Simulation summary

Within B2GP-PLYP-D3(BJ)//ωB97X-D3(BJ), the gas-phase dissociative ionization e⁻ + BMe2(SiCl3) → BMe2 + SiCl3⁺ + 2 e⁻ (remark: not checked against measurements) is found to have a thermodynamic threshold (T = 0 K) of 11.61 eV.
Substitutional niobium (Nb<sub>Ge</sub>) in Ge (total magnetic moment 1 μB for q = 0 and 2 μB for q = -1) was studied in r2SCAN + one-dimensional multiphonon theory with HSE06 coupling (remark: one charge would lose its carrier to a band; other routes probably dominate; such values missed their lab check badly, and real capture can be far faster), where its hole capture cross section by direct multiphonon emission at 300 K for the defect in charge state -1 equals 3.5e-20 cm².
Ru<sub>i</sub> diffusion in WSi<sub>2</sub> (I4/mmm) was studied in RPBE on r2SCAN geometries (remark: not checked against measurements; may not be converged with the cell's size), where its dissolution energy of Ru at the rate-limiting saddle point (reference: bulk ruthenium) equals 7.69 eV.
A free-standing 1.86 nm thick (111) film of Cu (Fm-3m) (9 atomic layers, with 9 O atoms/nm² adsorbed in an ordered layer on the top face, 300 K, current along [10-1]) was studied in RPBE on rescaled r2SCAN geometries (remark: not checked against measurements; functionals differ widely on its moments), where its ballistic conductance per unit width equals 19.5 G₀/nm, its G<sub>ballistic</sub>/A equals 0.791 ×10¹⁵ S/m², its Sharvin conductance per unit area relative to the bulk value equals 0.707, its σ/σ<sub>bulk</sub> (same constant τ) equals 0.495 and its ballistic conductance ratio G/G<sub>clean</sub> (same crystallographic direction) equals 0.700.
Within HSE06 hybrid DFT, H_Se defect in a free-standing 1T-ZrSe<sub>2</sub> monolayer is found to have an equilibrium charge state at midgap of 1 e, a highest stable charge state of 1 e and a lowest thermodynamically stable charge state of 0.00 e.
the reaction CH3CHCHC* → CH3CCHC* + H* on Ru(10-15) was studied in rev-vdW-DF2 (remark: this method missed its lab check), where its activation barrier relative to the adsorbed reactant equals 0.25 eV.
Within HSE06 ΔSCF on r2SCAN+rVV10 geometries, a surface Al atom (bonded to 3 N and 2 F; 1.7 Å below the adsorbate-free surface's top heavy atom) beside reacted SiCl4 (split into Cl3Si (on F) and Cl (on Al)) on AlN(0001), with three F for every four top Al atoms (coverage 1.00 per nm²) (remark: its lab check passed, but had no case like this; the slab has an unscreened polarization field; the slab's own field lowers the top's lines by roughly 0.55 eV against the substrate's; other products may be lower) is found to have an E<sub>B</sub>(Al 2p3/2) − E<sub>B</sub>(substrate Al 2p3/2) of 0.93 eV.
the gas-phase dissociative electron attachment e⁻ + HfCl2(OMe)2 → HfCl2(OMe)⁻ + OCH3 was studied in ωB97M-V//ωB97X-D3(BJ) (remark: not checked against measurements), where its thermodynamic threshold (T = 0 K) equals 4.28 eV.